DFT results

* lithium tantalate (LiTaO3) (R3c), LiNbO3 structure, (0001) biaxial tension, equal in-plane strains, zero out-of-plane normal stress: r²SCAN bond distance r_Li–O (bond with the largest elongation, ε_biaxial = 0%) 2.034 Å, bond distance r_Li–O (bond with the largest elongation, ε_biaxial = 0.8%) 2.060 Å, bond distance r_Li–O (bond with the largest elongation, ε_biaxial = 2%) 2.099 Å, bond distance r_Li–O (bond with the largest elongation, ε_biaxial = 4%) 2.180 Å, bond distance r_Li–O (bond with the largest elongation, ε_biaxial = 6%) 2.283 Å